Task: estimate the HSE06 on r2SCAN geometries result for an O atom (bonded to 2 In and 1 Zn; 3.30 Å from the defect) at an O vacancy (charge +2; the missing O was bonded to 1 In and 2 Zn; nearest metals Zn at 1.9 Å, Zn at 2.3 Å, In at 2.4 Å, Zn at 3.3 Å and In at 3.3 Å) in melt-quenched amorphous InGaZnO<sub>4</sub> (quench rate 270 K/ps) (remark: such values missed their lab check; a learned potential made the glass).
Answer: ¹⁷O quadrupolar coupling constant C_Q 5.69 MHz